Calculations on delafossite AgAlO₂ (space group #166) with G0W0+BSE yield an exciton binding energy (lowest direct state) of 0.395 eV and a RI at 589 nm (incl. excitons) of 2.341. Calculations on rhombohedral Ba-Rh-In-Sn compound BaRhInSn (space group #160) with hybrid DFT (HSE06) (remark: doubtful: it includes the strain energy of another functional's geometry) yield a formation energy from the elements of -0.6 eV per atom. Calculations on rhombohedral AlZn₃GaSe₆ (aluminum zinc gallium selenide) (space group #160) with PET-OMAD-S+D3(BJ) (machine-learned potential) yield a modulus of rigidity (Hill average) of 23.92 GPa, a VRH Young's modulus of 63.67 GPa, an elastic tensor component C11 of 102.7 GPa, an elastic tensor component C12 of 47.95 GPa, an elastic tensor component C13 of 38.89 GPa and an elastic tensor component C33 of 107.6 GPa. Calculations on tetragonal AgCdCuSe₄Si (space group #82) (+3.6% [110] uniaxial strain) with hybrid DFT (HSE06) yield a cell volume per atom of 24 Å³ per atom. Calculations on trigonal CdHgS₂ (cadmium mercury sulfide) (space group #156) (periodic 2/2 multilayer) with DFT (r2SCAN) yield a D_calc of 6.086 g/cm³, an average nearest-neighbor distance of 2.554 Å, an a-axis lattice constant of 4.180 Å, a c lattice constant of 13.60 Å, an average distance from Cd to its 4 nearest neighbors of 2.549 Å and an average distance from Hg to its 4 nearest neighbors of 2.564 Å. With PET-OMAD-S (machine-learned potential), we obtain for orthorhombic AlB₂N₃ (space group #44) (under 6 GPa pressure) a mean κ_lat (T = 300 K) of 150.4 W/(m K) and a mean κ_lat of the monoisotopic crystal at T = 300 K of 158.7 W/(m K). Calculations on trigonal Al₃As₂InN₂ (space group #156) (under 5 GPa pressure) with vdW-DF3-opt1 yield a DOS near E_F (about ±0.2 eV) of 0.085 states/eV per atom. Calculations on monoclinic Al₂AsN₂P₂Sb₃ (space group #8) with AM05 yield a DOS near E_F (about ±0.2 eV) of 0.108 states/eV per atom. With DFT (r2SCAN), we obtain for monoclinic Ba₃SrSn₂Te₆ (barium strontium tin telluride) (space group #8) a modulus of rigidity (Hill average) of 17.83 GPa, a VRH Young's modulus of 44.45 GPa, a max. Γ phonon freq. (computed cell) of 135.9 1/cm, an enthalpy of mixing ΔH_mix from the P3̄m1 end members Ba₂SnTe₃ and Sr₂SnTe₃ of 0.633 meV per atom, a VRH Poisson's ratio of 0.247 and a longitudinal wave velocity of the polycrystalline aggregate of 3.171 km s⁻¹. Calculations on rhombohedral NiSnO₃ (nickel tin oxide) (space group #148) with DFT (r2SCAN) yield a formation energy from the elements of -1.5 eV per atom. With DFT (r2SCAN), we obtain for hexagonal Cs₃AgTe (cesium silver telluride) (space group #176) (-0.5% [0001] uniaxial strain) (remark: without LO-TO splitting) a highest phonon wavenumber at q = 0 (without LO–TO splitting) of 146 1/cm. With PET-OMat-S (machine-learned potential), we obtain for monoclinic Cu₄GeS₆Sn (space group #8) (+3% equibiaxial strain in (100), other strain components zero) (remark: without LO-TO splitting) a highest phonon wavenumber at q = 0 (without LO–TO splitting) of 321 1/cm.